Computed values

Zn5Cu (P-62m) was studied in DFT (r2SCAN), where its elastic constant C11 equals 174 GPa, its elastic constant C12 equals 66.0 GPa, its elastic constant C13 equals 73.3 GPa, its elastic constant C33 equals 214 GPa and its elastic constant C44 equals 71.4 GPa.
Within r2SCAN+U, BaFeS2O8 (P-1) is found to have a bulk elastic modulus of 42 GPa.
SnSc2Y (Cmcm) was studied in DFT (r2SCAN), where its calculated energy gap equals 0.0 eV.
Within DFT (r2SCAN), CoNb2Si2 (Immm) is found to have an Im ε_inter at ħω = 0.5 eV of 46, an Im ε_inter at ħω = 0.75 eV of 36, an Im ε_inter at ħω = 1 eV of 28, an Im ε_inter at ħω = 1.25 eV of 24, an Im ε_inter at ħω = 1.5 eV of 25 and an Im ε_inter at ħω = 2 eV of 22.
Within r2SCAN+rVV10, C32H36Cl2N4O4Ru (P-1) is found to have a 2p-projected electron count per N site in the occupied bands of 3.3, a normalized first moment of the occupied N 2p projected density of states about the VBM of -6.00 eV, a 1s-projected electron count per H site in the occupied bands of 0.6, a normalized first moment of the occupied H 1s projected density of states about the VBM of -6.36 eV, a 4d-projected electron count per Ru site in the occupied bands of 6.7 and a normalized first moment of the occupied Ru 4d projected density of states about the VBM of -1.52 eV.
Co(C2H8N2)(C2O4) (P-1) was studied in r2SCAN+rVV10, where its elastic constant C11 equals 43.4 GPa, its elastic constant C12 equals 30.6 GPa, its elastic constant C13 equals 37.0 GPa, its elastic constant C22 equals 128 GPa, its elastic constant C23 equals 26.3 GPa and its elastic constant C33 equals 49.2 GPa.
Ga2CuAgO4 (P-6m2) was studied in hybrid DFT (HSE06), where its calculated Eg (direct) equals 3.03 eV and its calculated band gap including spin-orbit coupling equals 1.64 eV.
Zr(Se2O5)(SeO4) (Cc) was studied in DFT (r2SCAN), where its bulk/shear modulus ratio equals 2.38, its longitudinal acoustic velocity equals 4.00 km/s, its sound velocity vT (shear mode) equals 2.08 km/s, its mean sound velocity vm equals 2.33 km/s, its Debye temperature TD equals 275 K and its glass limit of κ_lat equals 0.72 W/(m·K).
Within DFT (r2SCAN), Rh3Te4 (C2/m) is found to have a bulk elastic modulus of 91 GPa.
Pt2Rh6Nb (C2/m) was studied in DFT (r2SCAN), where its Fermi-level density of states g(EF) in the presence of SOC equals 1.01 per eV per atom and its cohesive energy including spin-orbit coupling equals 5.64 eV per atom.
Within DFT (r2SCAN), GaNiNd3S7 (P6_3) is found to have an electron density-of-states effective mass of 5.6 m₀, an effective density of states in the conduction band at room temperature of 3.4e+20 per cm³, an E(next same-spin CB) − E(lowest CB) of 0.00 eV, an effective mass of a hole (m*h) of 2.6 m₀, a mh* (DOS) of 6.9 m₀ and a NV (300 K) of 4.6e+20 per cm³.
Within r2SCAN+U, V2PuCaO8 (I-4m2) is found to have a volume per atom of 14 Å³/atom.
Within DFT (r2SCAN), Ba3Ag3In8 (C2/m) is found to have a ΔEf of -0.4 eV per atom.
Within DFT (r2SCAN), Ir2SrSiAs (I4mm) is found to have a bare plasma frequency ωpl of 3.58 eV, an rms electron group velocity at EF of 5.73 ×10⁵ m/s, a figure of merit ρ0λ of 22.5 ×10⁻¹⁶ Ω m², a smallest principal plasma frequency of 3.23 eV, a largest principal value of ωp of 4.19 eV and an electrical resistivity times electron mean free path (ρ·λ) for transport along the best axis of 17.5 ×10⁻¹⁶ Ω m².
Within DFT (r2SCAN), Ir5RuNb6 (C2/m) is found to have an Im ε_inter at ħω = 0.5 eV of 54, an Im ε_inter at ħω = 0.75 eV of 28, an Im ε_inter at ħω = 1 eV of 15, an Im ε_inter at ħω = 1.25 eV of 8.2, an Im ε_inter at ħω = 1.5 eV of 7.9 and an Im ε_inter at ħω = 2 eV of 28.
Within DFT (r2SCAN), PtRh2Fe3 (P4/mmm) is found to have an electric field gradient Vzz at Rh of 3.70 ×10²¹ V/m² and an asymmetry parameter η of the Rh EFG tensor of 0.00.